First-principles data

| crystal | space group | system | theory | remark | result |
|---|---|---|---|---|---|
| Pd5Mn2Sb | I4/mmm | - | OFR2 | not the ground state | calculated band gap 0.00 eV |
| Mo-Pd-Au compound MoPd<sub>9</sub>Au<sub>2</sub> | I4/mmm, tetragonal | - | DFT (r2SCAN) | - | volume 15.4 Å³/atom |
| La-Pt-Al compound LaPtAl<sub>2</sub> | P2<sub>1</sub>/m, monoclinic | keeping the LaPtSn<sub>2</sub> lattice | DFT (PBEsol) | - | mean distance to the nearest neighbour 2.791 Å; mean distance from the Al site to its first shell of neighbours 2.682 Å |
| calcium titanium hydride (CaTiH<sub>4</sub>) | R-3m, rhombohedral | - | HISS | without LO-TO splitting | top optical phonon 1525 cm-1 |
| TiSn<sub>2</sub>S<sub>5</sub>Se | Cm, monoclinic | - | TM | doubtful | hole mass (harmonic mean over directions) 0.389 m_e |
| palladium platinum germanide (Pd<sub>2</sub>Pt<sub>4</sub>Ge<sub>3</sub>) | Amm2, orthorhombic | uniaxially strained by +1% along [010] | DFT (r2SCAN) | - | density of states within about 0.2 eV of the Fermi level 0.220 states/eV per atom; energy relative to the unstrained cell 0.516 meV/atom; uniaxial stress, positive in tension 1.091 GPa |
| tantalum niobium oxide (TaNbO) | P4mm, tetragonal | - | rVV10 | - | volume 13.9 Å³/atom |
| ordered In<sub>3</sub>P<sub>0.5</sub>Sb<sub>1.5</sub>Bi | Cm, monoclinic | - | DFT (r2SCAN) | - | density of states within about 0.4 eV of the Fermi level 0.072 states/eV per atom |
| nickel zinc arsenide (NiZnAs) | Pmn2<sub>1</sub>, orthorhombic | - | PET-OMat-S (machine-learned potential) | without LO-TO splitting | top optical phonon 242 cm-1 |
| Ni<sub>3</sub>SbI<sub>3</sub> | Pm, monoclinic | - | LAK | - | calculated band gap 0.00 eV |
| ordered Hf<sub>0.5</sub>Zr<sub>0.5</sub>Co<sub>2</sub> | P-3m1, trigonal | - | DFT (r2SCAN) | - | net moment 0.76 μB/atom |
| titanium nickel zinc germanide (TiNi<sub>4</sub>Zn<sub>2</sub>Ge) | Immm, orthorhombic | - | DFT (r2SCAN) | - | density 8.302 g/cm³; mean distance to the nearest neighbour 2.487 Å; lattice constant a 5.813 Å; lattice constant b 5.996 Å; lattice constant c 11.16 Å |